{"formula": "atomic F adsorbed on bare amorphous Al2O3", "case": "coverage 0.90 per nm²", "xc": "r2SCAN+rVV10", "remark": "one small patch, and a learned potential made the glass; a bond of the surface opens", "Bader net charge on the adsorbed molecule or its fragments [e]": -0.91, "vacuum-level change caused by the adsorbate [eV]": -0.06, "size of the Hirshfeld-partitioned spin moment on the adsorbed species [Bohr magnetons]": 0.00}
{"formula": "HNMe2 adsorbed on TiN(111), with a full layer of O in the places of the next N", "case": "coverage 1.08 × 10¹⁴ cm⁻², molecular state", "xc": "r2SCAN+rVV10", "remark": "an idealized termination; a bond of the surface opens", "Bader net charge on the adsorbed molecule or its fragments [e]": 0.20, "work function shift upon adsorption [eV]": -1.80}
{"formula": "CH3C adsorbed on Al-terminated γ-TiAl(110)", "xc": "rev-vdW-DF2", "net adsorbate charge (Bader partitioning of the electron density) [e]": -1.78, "work function shift on adsorption at 1 adsorbate per 1.37 nm² [eV]": -0.16, "highest harmonic vibrational frequency of the adsorbate [cm⁻¹]": 2944}
{"formula": "BHBr on the (110) surface of molybdenum", "xc": "rev-vdW-DF2", "net adsorbate charge (Bader partitioning of the electron density) [e]": -0.73, "work function shift on adsorption at 1 adsorbate per 1.12 nm² [eV]": -0.14, "highest harmonic vibrational frequency of the adsorbate [cm⁻¹]": 2023}
{"formula": "BN adsorbed on Rh(111)", "xc": "rev-vdW-DF2", "net adsorbate charge (Bader partitioning of the electron density) [e]": -0.43, "work function shift on adsorption at 1 adsorbate per 1.01 nm² [eV]": 0.07, "highest harmonic vibrational frequency of the adsorbate [cm⁻¹]": 1121}
{"formula": "C2 adsorbed on Si-terminated CoSi2(111) precovered with 8.1 O per nm²", "case": "1.12 nm² cell", "xc": "rev-vdW-DF2", "remark": "the surface itself rearranges; the layer rearranges into a lower form than its reference; an adsorbed state may be short-lived; the layer has a lower arrangement that the search missed; the search may have missed a lower arrangement of the layer; may include a further rebuilding of the surface", "net adsorbate charge (Bader partitioning of the electron density) [e]": -1.63, "adsorbate-induced work function change [eV]": 0.04, "highest harmonic vibrational frequency of the adsorbate [cm⁻¹]": 1811}
{"formula": "ZnEt2 adsorbed on Ge(100)-(2×1), with one H on each dimer atom", "case": "coverage 0.78 × 10¹⁴ cm⁻², molecular state", "xc": "r2SCAN+rVV10", "remark": "at best metastable, as a reacted form is lower in r2SCAN+rVV10", "Bader net charge on the adsorbed molecule or its fragments [e]": -0.04, "vacuum-level change caused by the adsorbate [eV]": 0.03}
{"formula": "atomic H on acac-precovered Ir(111) (3.1 acac/nm²)", "case": "1.61 nm² cell, acac: acetylacetonate", "xc": "rev-vdW-DF2", "remark": "the layer rearranges into a lower form than its reference; the search may have missed a lower arrangement of the layer", "net adsorbate charge (Bader partitioning of the electron density) [e]": -0.08, "adsorbate-induced work function change [eV]": 0.01, "highest harmonic vibrational frequency of the adsorbate [cm⁻¹]": 2144}